Computed values

DFT (r2SCAN) predicts that Ta3NbAu in Cm has a mean density of states in a window of roughly ±0.4 eV centred on E_F of 0.839 states/eV per atom, a highest Gamma-point phonon wavenumber of the calculated cell of 211.3 cm^-1 and an excess enthalpy over a mechanical mixture of I4/m Ta4Au and I4/m Nb4Au of 0.349 meV per atom.

DFT (r2SCAN) gives Ba4Mn4Sn3Ge in I4mm (remark: not the ground state) a mean density of states in a window of roughly ±0.4 eV centred on E_F of 0.524 states/eV per atom, an electron spin polarization in an energy window around E_F of -41.47 %, an isotropic shear modulus μ (Hill approximation) of 22.01 GPa, a Hill-averaged Young's modulus of 54.16 GPa, an elastic modulus C11 of 75.65 GPa and an elastic modulus C12 of 10.10 GPa.

AM05 predicts that CuS in P63mc (+2.4% biaxial strain in the (0001) plane, other dimensions held) has a mean density of states in a window of roughly ±0.4 eV centred on E_F of 0.841 states/eV per atom.

optB86b-vdW predicts that HfPd3 in Pm-3m has a mean density of states in a window of roughly ±0.4 eV centred on E_F of 0.533 states/eV per atom.

hybrid DFT (HSE06) predicts that Cu4Zr6TiSc in I4mm has a mean density of states in a window of roughly ±0.4 eV centred on E_F of 0.461 states/eV per atom.

r2SCAN+SOC predicts that Ca2Mg4PdPt3 in Amm2 has a mean density of states in a window of roughly ±0.4 eV centred on E_F of 0.337 states/eV per atom.

optB86b-vdW gives ZnAlSn6Ca4 in P1 a mean density of states in a window of roughly ±0.4 eV centred on E_F of 0.475 states/eV per atom.

DFT-PBEsol gives Hf3Fe2MnSb6 in P-31m a mean density of states in a window of roughly ±0.4 eV centred on E_F of 0.648 states/eV per atom, an isotropic shear modulus μ (Hill approximation) of 66.67 GPa, a Hill-averaged Young's modulus of 170.1 GPa, a highest Gamma-point phonon wavenumber of the calculated cell of 269.0 cm^-1, an excess enthalpy over a mechanical mixture of P-3m1 MnHfSb2 and P-3m1 FeHfSb2 of 13.92 meV per atom and a ν_VRH of 0.275.